| crystal | space group | method | result |
|---|---|---|---|
| TlAuI2 | C2/m | DFT (r2SCAN) | atomic volume 42.2 Å³/atom |
| elpasolite K₂NaCuF₆ | - | HISS | maximum site-projected spin moment 1.363 μB |